Formula, Case, Functional, Remark, Result
α-cristobalite SiO2(101) with 4.9 single silanols per nm², "N atom (in C6H18N3Zr; bonded to 2 C and Zr; one of 3 alike) of the adsorbed product of the step O-H* + Zr(NMe2)4 → O-Zr(NMe2)3* + HNMe2, coverage 0.61 per nm²", r2SCAN on r2SCAN+rVV10 geometries, the product may have lower forms, "Bader charge on N in the ground state -1.30 e; q_Bader(N) with the core hole (hole charge included) -1.21 e; ΔN_Bader of the adsorbate (core-hole state minus ground state, overestimates charge transfer) 0.12; initial-state N 1s CLS range over like atoms (max − min) 0.24 eV"
β-Si₃N₄, "defect pair of a silicon-on-nitrogen antisite defect and oxygen incorporated on the nitrogen sublattice, N site (3 × Si, 1.73–1.74 Å), q = 0", r²SCAN, -, q_Bader(N) for one atom 4.1 Å from the defect center -2.32 e; q_Bader(N) for one atom 4.6 Å from the defect center -2.31 e
"AlN(0001), with NH2 on three in four of the top Al atoms and NH3 on the rest", "surface N atom (bonded to 3 H and Al; donating 2 H bonds to F, donating 2 H bonds to N; level with the adsorbate-free surface's top heavy atom) beside reacted hexafluorobutadiene (split into C4HF5 (with H from the slab, on N) and F (with no bond to the surface)), coverage 1.00 per nm²", r2SCAN on r2SCAN+rVV10 geometries, the slab has an unscreened polarization field; other products may be lower, Bader charge on N in the ground state -1.55 e; q_Bader(N) with the core hole (hole charge included) -1.42 e